Simulation summary

crystal & case & theory & remark & result \\
\hline
α-cristobalite SiO2(101) with 4.9 single silanols per nm² & band of the C-C stretch of CH bonded to two C and Hf (mixed with the bend of CH bonded to two C and Hf; C-C stretch of CH3 bonded to C; the highest in wavenumber of 3 such; 2 modes per cell) at the reacting site after the step O-H* + Hf(MeCp)2Me(OMe) → O-Hf(MeCp)2(OMe)* + CH4, 1.6 nm² cell & PBEsol & not checked against measurements; another conformer than in r2SCAN+rVV10; the product may have lower forms; rough, from few k-points & IR band intensity per simulation cell (sum over both field directions parallel to the surface) 38 km/mol \\
Si(100)-(2×1), with one NH2 and one H on each dimer, and every NH2 on the same side of the row & band of the Si-N stretch of NH2 bonded to Si (3 modes per cell) at the reacting site before the step N-H* + SiMe3(NMe2) → N-SiMe3* + HNMe2, 1.2 nm² cell & PBEsol & not checked against measurements; rough, from few k-points & IR band intensity per simulation cell (sum over both field directions parallel to the surface) 94 km/mol \\
β-Si3N4(0001) with 6.0 NH2 and 6.0 NH per nm² & band of the rock of NH2 bonded to two Si (one mode per cell) at the reacting site after the step N-H* + MoF6 → N-MoF5* + HF, 1.5 nm² cell & rev-vdW-DF2 & not checked against measurements; other bonds also changed, which the equation doesn't show; the product may have lower forms & integrated IR absorption intensity per cell, polarised along the surface normal 3.6 km/mol \\